Formula  Space group  Case  Method  Remark  Activation energy for net-transport (not tracer) diffusion of Sc along the a axis at 300 °C [eV]  log10 of the mass-transport (non-tracer) diffusion coefficient of Sc along the a axis in cm²/s at 100 °C  log10 of the mass-transport (non-tracer) diffusion coefficient of Sc along the a axis in cm²/s at 300 °C  log10 of the mass-transport (non-tracer) diffusion coefficient of Sc along the a axis in cm²/s at 400 °C  Arrhenius prefactor of the a-axis net-transport (non-tracer) diffusivity of Sc [cm²/s]  Activation volume of the non-tracer, net-transport diffusivity of Sc in the [100] direction [atomic volumes]
orthorhombic scandium monosilicide  Cmcm  stoichiometric compound  r2SCAN + transition-state theory with r2SCAN vibrations  this method missed its lab check on diffusion in compounds; a lower path may exist  4.36  -59.2  -38.6  -32.9  0.5  1.23